Computed values

[r²SCAN] tetragonal strontium carbide in I4/mmm, under uniaxial strain of -1% in the [110] direction: mean transverse strain ε_trans = 0.127 %
[GGA-PBEsol] BaAlSiH in P3m1, under uniaxial strain of -1.6% in the [0001] direction: mean transverse strain ε_trans = 0.270 %
[GGA-PBEsol] zincblende zinc telluride, under uniaxial strain of +2% in the [111] direction (remark: doubtful): mean transverse strain ε_trans = -0.370 %
[GGA-PBEsol] AlBNAs in R3m, under uniaxial strain of -3% in the [0001] direction: mean transverse strain ε_trans = 0.418 %
[GGA-PBEsol] AlBP2 in R3m, under uniaxial strain of -0.8% in the [0001] direction: mean transverse strain ε_trans = 0.177 %
[GGA-PBEsol] InGaN2 in P-4m2, +2.4% uniaxial strain along [001]: mean transverse strain ε_trans = -0.893 %
[r²SCAN] NaN3 in R-3m, +1% uniaxial strain along [0001]: mean transverse strain ε_trans = -0.410 %
[GGA-PBEsol] MoP in P-6m2, +0.75% uniaxial strain along [1-100]: mean transverse strain ε_trans = -0.183 %